{"formula": "diamond-cubic Ge", "sg": "Fd-3m", "case": "Co on Ge's site, net spin 2 μB at charge -1 and 3 μB at charge -2", "xc": "HSE06", "remark": "this level is far from its measurements", "ΔQ (-1/-2) [amu^½ Å]": 1.29, "max. atomic displacement, -1/-2 [angstrom]": 0.05}
{"formula": "wurtzite GaN", "case": "nitrogen-on-gallium antisite (N_Ga), spin magnetic moments of 1 and 0 μB in charge states +1 and 0, respectively", "xc": "HSE06", "ΔQ (+1/0) [amu^½ Å]": 1.99, "max. atomic displacement, +1/0 [angstrom]": 0.32}
{"formula": "Ga1 In1 O4 Zn1", "sg": "No. 10", "case": "silver on the gallium site (Ag_Ga), ordered-cation model, N↑ − N↓ equivalent to 1 μB at q = -1 and 0 μB at q = -2", "xc": "r2SCAN", "remark": "one charge would lose its carrier to a band", "ΔQ (-1/-2) [amu^½ Å]": 3.42, "max. atomic displacement, -1/-2 [angstrom]": 0.35}
{"formula": "an O vacancy near the interface of SiO2 on Si0.5Ge0.5(001) strained to Si", "case": "2.1 Å into the amorphous SiO2 from interface 2, at a site bonded to 2 Si", "xc": "HSE06", "remark": "one site in one model; one charge is only metastable; the defect moves or rebonds away from this site; this method missed its lab check; includes rebonding", "ΔQ (+2/0) [amu^½ Å]": 14.5}
{"formula": "m-HfO2", "case": "tin on the hafnium site (Sn_Hf), spin magnetic moments of 1 and 0 μB in charge states +1 and 0, respectively", "xc": "HISS", "ΔQ (+1/0) [amu^½ Å]": 3.46, "max. atomic displacement, +1/0 [angstrom]": 0.17}
{"formula": "zinc-blende SiGe", "case": "carbon at an interstitial site (C_i), ordered-alloy cell, N↑ − N↓ equivalent to 0 μB with defect charge 0 and 1 μB with defect charge -1", "xc": "r2SCAN", "ΔQ (0/-1) [amu^½ Å]": 2.32, "max. atomic displacement, 0/-1 [angstrom]": 0.25}
{"formula": "alpha-Al2O3", "sg": "R-3c", "case": "Cr on Al's site, net spin 4 μB at charge -1 and 5 μB at charge -2", "xc": "r2SCAN", "ΔQ (-1/-2) [amu^½ Å]": 3.52, "max. atomic displacement, -1/-2 [angstrom]": 0.43}
{"formula": "β-Ga2O3", "case": "carbon at an interstitial site (C_i), spin-polarized, total moment 1 μB at charge state +3 and 0 μB at charge state +2, not the lowest-energy structure but a metastable one at charge state +3", "xc": "r2SCAN", "remark": "one charge is never the lowest (negative U)", "ΔQ (+3/+2) [amu^½ Å]": 5.84, "max. atomic displacement, +3/+2 [angstrom]": 0.80}
{"formula": "beta-Si3N4", "sg": "P63/m", "case": "interstitial N, net spin 0 μB at charge +1 and 1 μB at charge 0", "xc": "HISS", "ΔQ (+1/0) [amu^½ Å]": 1.07, "max. atomic displacement, +1/0 [angstrom]": 0.11}
{"formula": "V_O near the Al2O3/4H-SiC(0001) interface", "case": "interface 1, 4H-SiC (0001) (Si face)/amorphous Al2O3, d = 5.9 Å into the Al2O3, site bonded to 3 Al atoms", "xc": "HSE06", "remark": "one site in one model; a metastable level; includes a wider rearrangement of the stack; not converged with the cell's size; a lower structure may be missing; this method missed its lab check; includes rebonding", "ΔQ (+2/+1) [amu^½ Å]": 13.1}
{"formula": "an O vacancy near the interface of Al2O3 on Al0.25Ga0.75N(0001)", "case": "1.7 Å into the amorphous Al2O3 from interface 2, the N face, (000-1), of Al0.25Ga0.75N against Al2O3, at a site bonded to 3 Al", "xc": "HSE06", "remark": "one site in one model; the defect moves or rebonds away from this site; a lower structure may be missing; this method missed its lab check; includes rebonding", "ΔQ (+2/0) [amu^½ Å]": 8.2}
{"formula": "2H-AlN", "case": "nickel on the aluminum site (Ni_Al), spin magnetic moments of 3 and 2 μB in charge states 0 and -1, respectively", "xc": "r2SCAN", "ΔQ (0/-1) [amu^½ Å]": 0.84, "max. atomic displacement, 0/-1 [angstrom]": 0.11}
{"formula": "α-quartz SiO2", "sg": "P3221", "case": "As on Si's site next to a vacancy of O, net spin 0 μB at charge +1 and 1 μB at charge 0, in a metastable form at charge +1", "xc": "HSE06", "ΔQ (+1/0) [amu^½ Å]": 6.45, "max. atomic displacement, +1/0 [angstrom]": 0.55}
{"formula": "monoclinic ZrO2", "sg": "P21/c", "case": "Li on Zr's site, net spin 1 μB at charge -2 and 0 μB at charge -3", "xc": "HISS", "remark": "one charge is never the lowest (negative U)", "ΔQ (-2/-3) [amu^½ Å]": 2.50, "max. atomic displacement, -2/-3 [angstrom]": 0.33}
{"formula": "4H-SiC", "sg": "No. 186", "case": "beryllium on the carbon site (Be_C), at a cubic (k) C lattice site, total spin moment 1 μB in the +3 charge state and 0 μB in the +2 charge state", "xc": "HSE06", "remark": "it has rearranged away from the named sites", "ΔQ (+3/+2) [amu^½ Å]": 1.91, "max. atomic displacement, +3/+2 [angstrom]": 0.23}
{"formula": "sinoite (Si2N2O)", "case": "vacant silicon site (Va_Si), spin-polarized, total moment 0 μB at charge state 0 and 1 μB at charge state -1, not the lowest-energy structure but a metastable one at charge state 0", "xc": "DD-r2SCAN", "remark": "one charge is never the lowest (negative U)", "ΔQ (0/-1) [amu^½ Å]": 7.74, "max. atomic displacement, 0/-1 [angstrom]": 0.83}
{"formula": "diamond cubic Si", "case": "niobium at a substitutional site (Nb_Si), spin magnetic moments of 1 and 2 μB in charge states 0 and -1, respectively", "xc": "HISS", "ΔQ (0/-1) [amu^½ Å]": 0.61, "max. atomic displacement, 0/-1 [angstrom]": 0.03}
{"formula": "O_i near the a-Al2O3/a-InGaZnO4 interface", "case": "distance to interface 1 = 1.5 Å, in a-InGaZnO4, CN(O) = 1 at q = +2, CN(Al) = 1 and CN(Ga) = 1 at q = -2", "xc": "HSE06", "remark": "one site in one model; includes a wider rearrangement of the stack; the defect moves or rebonds away from this site; not converged with the cell's size; its depth differs with its charge; this method missed its lab check; includes rebonding", "ΔQ (+1/-2) [amu^½ Å]": 36.7}
{"formula": "an N vacancy near the interface of Si2N2O on Si(001)", "case": "4.6 Å into the amorphous Si2N2O from interface 2, at a site bonded to 3 Si", "xc": "HSE06", "remark": "one site in one model; one charge is only metastable; this method missed its lab check; includes rebonding", "ΔQ (+1/0) [amu^½ Å]": 10.7}
{"formula": "an O vacancy near the interface of amorphous HfO2 on amorphous InGaZn4O7", "case": "3.1 Å into the amorphous HfO2 from interface 2, at a site bonded to 3 Hf + 1 Zn", "xc": "HSE06", "remark": "one site in one model; one charge is only metastable; a nearby site is lower; a lower state of another sort isn't counted; not converged with the cell's size; a lower structure may be missing; this method missed its lab check; includes rebonding", "ΔQ (+2/0) [amu^½ Å]": 23.8}
{"formula": "interstitial H near the interface of amorphous Al2O3 on β-Ga2O3(-201)", "case": "amorphous Al2O3 layer, 5.3 Å away from interface 1, bonded to 1 oxygen when the charge is +1 and to 2 aluminum when it is -1", "xc": "HSE06", "remark": "one site in one model; one charge is only metastable; this method missed its lab check; includes rebonding", "ΔQ (+1/-1) [amu^½ Å]": 10.5}
{"formula": "an O vacancy near the interface of amorphous HfO2 on amorphous InGaZnO4", "case": "1.8 Å into the amorphous HfO2 from interface 1, at a site bonded to 3 Hf", "xc": "HSE06", "remark": "one site in one model; one charge is only metastable; a charge may be bound only by the small cell; a lower structure may be missing; this method missed its lab check; includes rebonding", "ΔQ (+2/0) [amu^½ Å]": 11.7}
{"formula": "rutile TiO2", "case": "silver on the titanium site (Ag_Ti), spin magnetic moments of 1 and 0 μB in charge states -2 and -3, respectively", "xc": "DD-r2SCAN", "remark": "depends on the cell's size", "ΔQ (-2/-3) [amu^½ Å]": 1.70, "max. atomic displacement, -2/-3 [angstrom]": 0.16}
{"formula": "H_i near the interfaces of the HfO2/SiO2/Si(001) stack", "case": "depth 6.5 Å in Si at interface 1 (top (001) Si face against SiO2), bonded to 2 Si in charge state +1 and to 1 Si in charge state -1", "xc": "HSE06", "remark": "one site in one model; its depth differs with its charge; this method missed its lab check; includes rebonding", "ΔQ (+1/-1) [amu^½ Å]": 5.0}